First-principles data

hydroxylated bixbyite In2O3(111), with 3.4 bridging OH per nm², reaction O-H* + InMe2(dmp) → O-InMe(dmp)* + CH4 (first ligand exchange; dmp = 3-dimethylaminopropyl), 1.78 nm² cell | r²SCAN+rVV10 | bond distance of the new In-O bond in the product state 2.23 angstrom